Computed values

Ag6HgF12 (space group R-3) was studied in r2SCAN, where its states at the Fermi level equals 0.38 per eV per atom. Within r2SCAN, orthorhombic CaLaCuS3 (space group Pnma) is found to have an energy above hull of 25 meV/atom, a cohesive energy of 5.06 eV/atom and a density of 4.41 g/cm³. BaSrAuGa (space group Amm2) was studied in r2SCAN, where its mean Bader basin volume (Ba) equals 32.1 Å³, its mean Bader basin volume (Sr) equals 23.9 Å³, its mean Bader basin volume (Au) equals 39.8 Å³ and its mean Bader basin volume (Ga) equals 34.3 Å³. Within r²SCAN+rVV10 shifted to the HSE06 gap, triclinic C11H12F6 (space group P-1) is found to have an onset of direct absorption at 1 per μm of 4.89 eV, a theoretical onset above band gap of 0.14 eV, an onset of direct absorption at 10 per μm of 4.89 eV, a direct absorption at 589 nm of 0.00 per μm and an efficiency of an ideal solar cell 0.5 μm thick by direct absorption of 0.0 %. orthorhombic SrNi5Zn7 (space group Imm2) was studied in r2SCAN, where its mean Bader charge (Sr) equals 1.30 e, its mean Bader charge (Ni) equals -0.36 e and its mean Bader charge (Zn) equals 0.07 e. Within r2SCAN, Cu2FeGa (space group P4/mmm) is found to have a unscreened plasma energy of free electrons of 4.03 eV, a least unscreened plasma energy over polarisations of 2.13 eV, a lowest plasmon of 16.60 eV, a plasmonic quality −ε1/ε2 at 633 nm of 0.38, a sunlight absorbed by an opaque piece of 37 % and a daylight through a 10 nm film of 15 %. Within r²SCAN+rVV10, monoclinic K3GaSe3 (space group P21/c) is found to have a hole mass (at 10° from c) of 1.8 m_e, a hole mass (along b) of 3.8 m_e and a hole mass (at 10° from the normal to the bc plane) of 10 m_e. Within r2SCAN, orthorhombic La2Ni2Al (space group Cmmm) is found to have a nearest neighbours (Ni–Ni) of 2.52 Å, a nearest neighbours (Ni–Al) of 2.72 Å and a nearest neighbours (La–Ni) of 2.93 Å. hexagonal Y6PdSb2 (space group P-62m) was studied in r²SCAN+rVV10, where its energy of formation equals -0.87 eV/atom. Within r²SCAN+rVV10, orthorhombic KPu2Cl7 (space group Cmmm) is found to have a volume of 32.0 Å³/atom. Within r2SCAN, tetragonal EuPt2InSi (space group P4/nmm) is found to have an energy of formation of -0.99 eV/atom. MgZnRhO4 (space group Imma) was studied in r2SCAN, where its theoretical band gap equals 0.00 eV.